Computed values

According to DFT (r2SCAN), orthorhombic CaSn2O5 (space group Cmcm) has a heat of formation of -2.17 eV per atom.

At the DFT (r2SCAN) level, tetragonal LaAu5Cd (space group I-4m2) shows a heat of formation of -0.55 eV per atom.

According to r2SCANh, tetragonal Ba8Sr8Ti15SiO48 (space group I4mm) has a heat of formation of -3.42 eV per atom.

At the DFT (r2SCAN) level, LaPd2Pt3Si3 (space group Cmcm) (no spin) shows a heat of formation of -0.92 eV per atom.

At the r2SCAN+rVV10 level, LiNbO3-type PbZnO3 shows a heat of formation of -1.28 eV per atom.

At the r2SCAN+U level, monoclinic Ca3V2O8 (space group C2/m) shows a heat of formation of -3.01 eV per atom. Experimentally, Ca3V2O8 (R3c) has a formation enthalpy of -3782.5 kJ/mol, or -3.0156 eV/atom (298 K).

According to DFT (r2SCAN), orthorhombic Ca3PdP2 (space group Pnma) has a heat of formation of -1.20 eV per atom.

According to r2SCAN+rVV10, SrCu3As2 (space group C2/m) has a heat of formation of -0.51 eV per atom.

According to DFT (r2SCAN), TmMgIn (space group P-62m) has a heat of formation of -0.47 eV per atom.

According to DFT (r2SCAN), Cs3AuSn4 (space group Pmmn) has a heat of formation of -0.43 eV per atom.

According to OFR2, tetragonal Mg2Rh (space group I4/mmm) has a heat of formation of -0.37 eV per atom.

According to DFT (r2SCAN), monoclinic Ca4Ti4O11 (space group Pm) has a heat of formation of -3.30 eV per atom.

According to r2SCAN+rVV10, cubic La3TlO (space group Pm-3m) has a heat of formation of -1.57 eV per atom.

According to DFT (r2SCAN), orthorhombic CdGaSbTe (space group I2_12_12_1) has a heat of formation of -0.32 eV per atom.

According to hybrid DFT (HSE06), monoclinic Be8Si8SbAs3P12 (space group C2) has a heat of formation of -0.38 eV per atom.

At the hybrid DFT (HSE06) level, orthorhombic SrY2O4 (space group Pnma) shows a heat of formation of -3.44 eV per atom.